r²SCAN run on OY4 [#221] finished: log moment slope with log volume = 1.45, hydrostatic bulk modulus = 57.7 GPa
r²SCAN run on Ca6LaSr [#12] finished: log moment slope with log volume = 0.73, hydrostatic bulk modulus = 17.3 GPa